Simulation summary

We ran vdW-DF-cx on KRb3AuICl2 (Pm) and found that its mean atomic volume is 39.1 A^3/atom.

We ran r²SCAN on Nb5Fe (Cmmm) and found that its electronic density of states near the Fermi level (within about 0.2 eV) is 0.717 states/eV per atom.

We ran r²SCAN on TiAl2Si (I4/mmm) (fixed ZrAl2Si cell) and found that its electronic density of states near the Fermi level (within about 0.2 eV) is 0.465 states/eV per atom, its mean Fermi speed is 4.110 10⁵ m/s, its polarization-averaged intraband plasma energy is 3.788 eV, its ħω_p,ab is 3.597 eV, its c-axis unscreened plasma energy is 4.143 eV and its direction-averaged ρλ is 15.21 10⁻¹⁶ Ω m².

When Zr2Pt2SnSi (R3m) (fixed Zr2Pt2GeSi cell) is calculated with HSEsol, the calculated lowest direct bandgap is 1.896 eV.

We ran vdW-DF2 on Hf3TiZn4 (Im-3m) (remark: doubtful: it includes the strain energy of another functional's geometry) and found that its TiZn–HfZn mixing energy (P4/mmm endmembers as reference) is 16.32 meV per atom.

We ran MS1 on La2AgSi3 (P-6m2) and found that its mean atomic volume is 22.5 A^3/atom.

When Ti3Te4S2 (P1) is calculated with HSE06+D3(BJ), the electronic density of states near the Fermi level (within about 0.4 eV) is 0.314 states/eV per atom.

We ran r2SCAN+D3(BJ)-ATM on K3LuBi2O8 (P-3m1) and found that its calculated lowest direct bandgap is 1.833 eV.

We ran HSE06 on Na2SnZrSe2S2 (P2/m) and found that its heat of formation is -1.22 eV per atom.

When Pd3Sn (Pmmn) is calculated with vdW-DF2, the heat of formation is -0.32 eV per atom.

We ran r2SCAN+SOC on Mn2Ge (P63/mmc) (under biaxial strain of -0.5% in the (0001) plane) and found that its electronic density of states near the Fermi level (within about 0.2 eV) is 0.471 states/eV per atom, its max. atomic spin moment ms is 3.383 μB and its maximum absolute m_orb over all atomic sites is 0.014 μB.

When Cu5In (C2/m) (ε_biax = +3% in the (001) plane, all other strains zero) is calculated with PET-OMat-S (machine-learned potential), the total energy per atom referenced to zero strain is 18.20 meV per atom and the average of the two in-plane principal stresses (tension taken as positive) is 6.606 GPa.

When SiGe3 (R3m) (under biaxial strain of +1.5% in the (0001) plane) is calculated with GFN1-xTB (tight binding), the total energy per atom referenced to zero strain is 4.660 meV per atom and the average of the two in-plane principal stresses (tension taken as positive) is 2.048 GPa.

When KInCl3 (R3) (under biaxial strain of -1% in the (0001) plane) is calculated with r²SCAN, the mean atomic volume is 31.6 A^3/atom.

When InAl2NP2 (I-4m2) (sheared by +0.75% between the [100] and [001] axes) is calculated with r²SCAN, the calculated lowest direct bandgap is 0.683 eV.

When RbLiI2 (Cmcm) is calculated with HSE06, the mean atomic volume is 40.6 A^3/atom.

We ran LDA on SrSnS2 (Cm) and found that its calculated electronic band gap is 0.51 eV.

We ran GFN1-xTB (tight binding) on Al2PAs (I-42d) (remark: without LO-TO splitting) and found that its highest Γ-point phonon frequency is 402 1/cm.

When Ga5Al3TeSe7 (P3m1) is calculated with HSE06+D3(BJ) (remark: without LO-TO splitting), the highest Γ-point phonon frequency is 472 1/cm.

We ran r²SCAN on Co2AlSi2 (P-3m1) (remark: without LO-TO splitting) and found that its highest Γ-point phonon frequency is 445 1/cm.

When YScGa2N4 (P4/mmm) is calculated with revTPSS, the electronic density of states near the Fermi level (within about 0.2 eV) is 0.099 states/eV per atom.

When In2GaAlSb4 (R3m) is calculated with GGA-PBEsol, the compression modulus is 47 GPa.

When YTa2Si2C (P4/mmm) is calculated with r²SCAN, the mean atomic volume is 16.8 A^3/atom.

We ran HSE06@PBE on phase III KNO3 (under biaxial strain of +1% in the (10-10) plane) and found that its calculated electronic band gap is 5.16 eV.

When L12 ZnPt3 (fixed CoPt3 cell) is calculated with r²SCAN (remark: doubtful), the electronic density of states near the Fermi level (within about 0.2 eV) is 0.880 states/eV per atom and the mean Fermi speed is 4.219 10⁵ m/s.

We ran HSE06 on RbNa2BN2 (I4/mmm) and found that its calculated electronic band gap is 3.19 eV.

When Sc2CF2 (R-3m) is calculated with PET-MAD-S 1.6+D3(BJ) (machine-learned potential), the compression modulus is 67 GPa.

We ran r²SCAN on SnSi3Ge2N8 (Pm) and found that its mean nearest-neighbour (NN) distance of silicon for a coordination number of 4 is 1.763 Å and its mean nearest-neighbour (NN) distance of germanium for a coordination number of 4 is 1.837 Å.

When ScGaN2 (P2/m) (under biaxial strain of -1.2% in the (100) plane) is calculated with RS-DDH, the calculated electronic band gap is 2.35 eV.

We ran r²SCAN on YGe3 (Cmcm) (under biaxial strain of +2.4% in the (010) plane) and found that its electronic density of states near the Fermi level (within about 0.2 eV) is 0.323 states/eV per atom, its total energy per atom referenced to zero strain is 11.90 meV per atom and its average of the two in-plane principal stresses (tension taken as positive) is 3.675 GPa.

We ran LDA on ZrVMo (P3m1) (fixed ZrNbMo cell) and found that its calculated electronic band gap is 0.00 eV.

We ran r2SCAN+D3(BJ) on Ga2AlTe3 (C2/m) and found that its directionally averaged hole effective mass (harmonic mean) is 0.590 m0.